r²SCAN predicts that the neutral B vacancy in InZr3B (No. 221) (35-atom supercell) has a density of states within about 0.4 eV of the Fermi energy of 0.664 states/eV per atom.
HSE12 gives Mg on the Ag site in 2H-NiAgO2 (No. 194) (1 out of 8) a cell spin magnetic moment of 9 μB and a largest local magnetic moment (spin contribution) of 1.635 μB.
DD-RSH-CAM predicts that S on the Se site in AlInCdSe4 (No. 82) (1 out of 20) has a calculated width of the largest electronic gap close to E_F of 2.865 eV and a calculated energy of the lowest unoccupied state relative to the highest occupied state of 2.865 eV.
HSE06 gives NiCr4(001) surface (No. 69) (9.9 Å thick film) a density of states within about 0.2 eV of the Fermi energy of 0.719 states/eV per atom.